{"compound": "PdCoFe", "space_group": "#156", "method": "EAM (force field)", "bulk modulus [GPa]": 165}
{"compound": "In8Te2Se5S", "space_group": "#156", "method": "PET-MAD-S 1.6+D3(BJ) (machine-learned potential)", "bulk modulus [GPa]": 28}
{"compound": "ordered Sn0.75Si0.25O2", "space_group": "#71", "method": "GGA-PBEsol", "bulk modulus [GPa]": 205}
{"compound": "NbZn3", "space_group": "Pm-3m", "system": "on the lattice of MnZn3", "method": "GGA-PBE", "bulk modulus [GPa]": 190}
{"compound": "rock-salt HfN", "space_group": "Fm-3m", "method": "WC", "bulk modulus [GPa]": 281, "experiment": "bulk modulus = 260 GPa"}
{"compound": "TiSrO3", "space_group": "#99", "method": "rigid-ion Morse (force field)", "remark": "doubtful", "bulk modulus [GPa]": 169, "experiment": "TiSrO3 (Pm-3m): bulk modulus = 176 GPa (298 K, isothermal)"}
{"compound": "CdBe3S2Te2", "space_group": "#160", "method": "MACE-MPA-0 (machine-learned potential)", "bulk modulus [GPa]": 55}
{"compound": "VTi2CrC4", "space_group": "#12", "method": "MACE-MPA-0 (machine-learned potential)", "bulk modulus [GPa]": 289}
{"compound": "GaBN2", "space_group": "#160", "method": "GGA-PBEsol", "bulk modulus [GPa]": 246}
{"compound": "SnPbBa2O6", "space_group": "#225", "method": "MACE-MPA-0+D3(BJ) (machine-learned potential)", "bulk modulus [GPa]": 129}
{"compound": "fluorite-type Sn2Pt", "method": "CHGNet 0.3.0 (machine-learned potential)", "bulk modulus [GPa]": 94}
{"compound": "B2 NiAl", "space_group": "Pm-3m", "method": "revTPSS", "bulk modulus [GPa]": 175, "experiment": "bulk modulus = 166 GPa"}
{"compound": "B1 BiY", "method": "GGA-PBEsol", "bulk modulus [GPa]": 60}
{"compound": "FeCoNb2S2", "space_group": "#6", "method": "PET-OMat-S (machine-learned potential)", "bulk modulus [GPa]": 136}
{"compound": "NiPtCoMn", "space_group": "#47", "method": "SevenNet-0 (machine-learned potential)", "bulk modulus [GPa]": 104}
{"compound": "MgZnGe2O6", "space_group": "R3", "system": "on the lattice of MgZnSn2O6", "method": "SevenNet-l3i5 (machine-learned potential)", "bulk modulus [GPa]": 50}
{"compound": "Ga2InLuO6", "space_group": "#164", "system": "at the lattice parameters of ScInGa2O6", "method": "MACE-MPA-0 (machine-learned potential)", "bulk modulus [GPa]": 189}
{"compound": "Mn3Fe3Ga2", "space_group": "Amm2", "method": "SevenNet-0 (machine-learned potential)", "bulk modulus [GPa]": 94}
{"compound": "BiSbTe3", "space_group": "#8", "method": "PET-OMat-S+D3(BJ) (machine-learned potential)", "bulk modulus [GPa]": 36}
{"compound": "TiSiO4", "space_group": "#65", "method": "GGA-PBE", "bulk modulus [GPa]": 233}
{"compound": "alpha-Ti", "space_group": "#194", "method": "GGA-PBE", "bulk modulus [GPa]": 114, "experiment": "bulk modulus = 105.1 GPa (α (hcp))"}
{"compound": "InTaZrC", "space_group": "#187", "method": "PET-OMat-S (machine-learned potential)", "bulk modulus [GPa]": 136}
{"compound": "Cu", "method": "PW91", "bulk modulus [GPa]": 150, "experiment": "bulk modulus = 140 GPa (cold-drawn)"}
{"compound": "Mo", "method": "r2SCAN meta-GGA", "bulk modulus [GPa]": 274, "experiment": "bulk modulus = 272.5 GPa (298 K, isothermal)"}